Simulation summary

Task: estimate the r²SCAN + one-dimensional multiphonon theory with HSE06 coupling result for the Au_{Si} defect in 4H-SiC (at the h site of Si, total magnetic moment 3 μ_B for q = 0 and 2 μ_B for q = -1) (remark: from an extrapolated curve; other routes probably dominate; such values missed their lab check badly, and real capture can be far faster).
Answer: σn (direct multiphonon, 300 K, q = 0) 1.7e-21 cm²

Task: estimate the HISS + one-dimensional multiphonon theory with HSE06 coupling result for interstitial Fe in α-quartz SiO2 (P3221) (net spin 3 μB at charge -1 and 2 μB at charge -2, in a metastable form at charge -1) (remark: a real capture probably passes through an excited state; the repulsion is overstated; such values missed their lab check badly, and real capture can be far faster).
Answer: σn (direct multiphonon, 300 K, q = -1) 4.5e-19 cm²

Q: What does HISS + one-dimensional multiphonon theory with HSE06 coupling give for the Cu_{i} defect in baddeleyite-type HfO2 (M_tot = 1 μ_B at q = +2, M_tot = 0 μ_B at q = +1) (remark: one vibration describes it poorly; the host also self-traps holes; depends on where the coupling is taken; such values missed their lab check badly, and real capture can be far faster)?
A: The direct NMP hole capture cross section, 300 K, charge state +1 is 1.9e-21 cm².

Q: What does HSE06 + one-dimensional multiphonon theory give for the Re_{Ga} defect in InGaZnO4 (P2/m, No. 10) (ordered cation arrangement, net magnetization 1 μB (q = +3), 2 μB (q = +2)) (remark: from an extrapolated curve; other routes probably dominate; the repulsion is overstated; such values missed their lab check badly, and real capture can be far faster)?
A: The direct NMP hole capture cross section, 300 K, charge state +2 is 1.4e-22 cm², the direct NMP hole capture cross section, 150 K, charge state +2 is 2.4e-24 cm², the direct NMP hole capture cross section, 450 K, charge state +2 is 9e-22 cm², the Cp (300 K, direct multiphonon capture, defect charge q = +2 before capture) is 1.1e-15 cm³/s and the thermal activation energy of σp near 300 K, hole capture by the defect in charge state +2 is 0.13 eV.

Task: estimate the DD-r²SCAN + one-dimensional multiphonon theory with HSE06 coupling result for the Hf_{Al} defect in alpha-Al2O3 (M_tot = 0 μ_B at q = -1, M_tot = 1 μ_B at q = -2) (remark: depends on where the coupling is taken; such values missed their lab check badly, and real capture can be far faster).
Answer: σn (direct multiphonon, 300 K, q = -1) 2e-18 cm²

Task: estimate the HISS + one-dimensional multiphonon theory with HSE06 coupling result for the Sc_{Si} defect in β-Si3N4 (M_tot = 1 μ_B at q = 0, M_tot = 0 μ_B at q = -1) (remark: from an extrapolated curve; near or past the s-wave limit, so it only shows fast capture; such values missed their lab check badly, and real capture can be far faster).
Answer: direct NMP hole capture cross section, 300 K, charge state -1 1.8e-13 cm²

Task: estimate the HISS + one-dimensional multiphonon theory with HSE06 coupling result for a Zn_{Si}-C_{Si} pair in Si (M_tot = 2 μ_B at q = 0, M_tot = 1 μ_B at q = -1) (remark: the spin is unsure; from an extrapolated curve; other routes probably dominate; such values missed their lab check badly, and real capture can be far faster).
Answer: σn (direct multiphonon, 300 K, q = 0) 1.6e-21 cm²

Q: What does HISS + one-dimensional multiphonon theory with HSE06 coupling give for the Fe_{Ga} defect in GaN (M_tot = 5 μ_B at q = 0, M_tot = 4 μ_B at q = -1) (remark: this level is far from its measurements; other routes probably dominate; such values missed their lab check badly, and real capture can be far faster)?
A: The σn (direct multiphonon, 300 K, q = 0) is 1.8e-21 cm².

Q: What does r²SCAN + one-dimensional multiphonon theory with HSE06 coupling give for the Te_{O} defect in beta-Ga2O3 (C2/m, No. 12) (3-fold Ga-coordinated O site, mean distance 1.91 Å, total magnetic moment 1 μB for q = +1 and 0 μB for q = 0) (remark: one charge is never the lowest (negative U); the host also self-traps holes; such values missed their lab check badly, and real capture can be far faster)?
A: The direct NMP hole capture cross section, 300 K, charge state 0 is 8.2e-16 cm².

Task: estimate the DD-r²SCAN + one-dimensional multiphonon theory with HSE06 coupling result for the Re_{Zr} defect in m-ZrO2 (total magnetic moment 2 μB for q = -1 and 1 μB for q = -2, metastable configuration at q = -2) (remark: one charge is never the lowest (negative U); a lower electronic state was found; the carrier changes its orbital on the way; such values missed their lab check badly, and real capture can be far faster).
Answer: σn (direct multiphonon, 300 K, q = -1) 2.7e-16 cm²

Q: What does DD-r²SCAN + one-dimensional multiphonon theory with HSE06 coupling give for the Sn_{Zn} defect in zinc blende ZnS (F-43m, No. 216) (M_tot = 0 μ_B at q = +2, M_tot = 1 μ_B at q = +1) (remark: from an extrapolated curve; other routes probably dominate; such values missed their lab check badly, and real capture can be far faster)?
A: The σn (direct multiphonon, 300 K, q = +2) is 2.1e-19 cm².